DFT results

crystal & system & functional & remark & bond distance R(C–H) [Å] & C–S bond length to the adsorbate [Å] \\
\hline
SiO2(101) (α-cristobalite, OSiMe3: 2.4 nm⁻², OH: 2.4 nm⁻²) & surface C atom (bonded to 3 H, and to S of the adsorbate; 0.8 Å below the adsorbate-free surface's top heavy atom) beside reacted SO2 (turned into CH3O2S (with CH3 from the slab, on Si)), coverage 0.61 per nm² & r²SCAN+rVV10 & one of several forms of this termination; other products may be lower & 1.09 & 1.80 \\